First-principles data

According to r²SCAN with HSE06 band edges, Zr on La's site in rhombohedral LaAlO3 (R-3c) (remark: less sure for a partly filled d or f shell; r2SCAN misplaces the host's 4f levels; the host's gap may be too narrow; this method missed its lab check) has a trap level Et − Ev (0/+1) of 4.45 eV and a trap depth Ec − Et (0/+1) of 0.87 eV.
At the DD-PBE0 on r²SCAN+rVV10 geometries level, perovskite (BaZrO3)_8 containing 1 substitutional Mg at Ba positions (stress-free, space group Amm2) (remark: not checked against measurements) shows a computed E_gap of 5.32 eV.